HISS run on Ge dangling bond backed by Si_2Ge, with added F, in the interface region of SiO2 on a strain-relaxed Si0.5Ge0.5(001) substrate, located in Si0.5Ge0.5, interface 2 at a distance of 0.6 Å (remark: one site in one model; shallow levels aren't counted; a lower structure may be missing) finished: q (E_VBM ≤ E_F ≤ E_CBM, Si0.5Ge0.5) = 0.00 e